DFT results

| crystal | space group | system | method | calculated widest gap in the density of states around E_F [eV] | calculated HOMO-LUMO gap [eV] |
|---|---|---|---|---|---|
| monoclinic CsSc3Cu2Te6 | C2/m, monoclinic | neutral Cu_Sc defect (6-fold site), 36-atom cell | DFT-r2SCAN | 0.499 | 0.000 |